Computed values

Compound	Space group	System	Functional	Remark	Result
NaCd2InS4	I-42m	-	PBEsol	-	orientationally averaged effective hole mass (harmonic average) 0.442 mₑ; modulus of rigidity (Hill average) 13.03 GPa; Young's modulus E in the Hill approximation 35.89 GPa; second-order elastic constant C11 62.24 GPa; second-order elastic constant C12 43.59 GPa
Ca4Mg2As2BiSb	Cm	+0.5% uniaxial strain along [001]	PBEsol	-	orientationally averaged effective hole mass (harmonic average) 0.417 mₑ; E(ε) − E(0) 0.088 meV atom⁻¹; tension-positive uniaxial stress 0.232 GPa
Pb2HgZn2Te5	R3m	-	AK13	-	orientationally averaged effective hole mass (harmonic average) 0.685 mₑ
LiNi2IO6	R3	-	r2SCAN	doubtful	orientationally averaged effective hole mass (harmonic average) 3.134 mₑ
InAsO4	C2221	-	LDA	doubtful	orientationally averaged effective hole mass (harmonic average) 3.760 mₑ
SrPbSn2O6	I-42m	biaxial ε∥ = +3%, (100) plane	LAK	-	orientationally averaged effective hole mass (harmonic average) 1.366 mₑ; median ħω of optical transitions 7.375 eV; E(ε) − E(0) 21.79 meV atom⁻¹; average in-plane normal stress (+ tensile, − compressive) 8.096 GPa
C22H12N2O2S	P-1	under 1 GPa	HSE06+D3(BJ)	doubtful	orientationally averaged effective hole mass (harmonic average) 5.512 mₑ
Cu2TiSe2Te	Imm2	biaxial ε∥ = +1.5%, (001) plane	r2SCAN	-	orientationally averaged effective hole mass (harmonic average) 0.595 mₑ; E(ε) − E(0) 1.881 meV atom⁻¹; average in-plane normal stress (+ tensile, − compressive) 0.899 GPa
cubic K2TeBr6	Fm-3m	-	r2SCAN	-	orientationally averaged effective hole mass (harmonic average) 1.496 mₑ
NaBaLaBr6	P3	-	vdW-DF2	doubtful	orientationally averaged effective hole mass (harmonic average) 0.871 mₑ
BaSrLi2P2	P-3m1	-	r2SCAN	-	orientationally averaged effective hole mass (harmonic average) 0.345 mₑ
RaMgPH	P3m1	-	r2SCAN	-	orientationally averaged effective hole mass (harmonic average) 0.851 mₑ; modulus of rigidity (Hill average) 27.96 GPa; Young's modulus E in the Hill approximation 68.97 GPa; second-order elastic constant C11 96.73 GPa; second-order elastic constant C12 37.74 GPa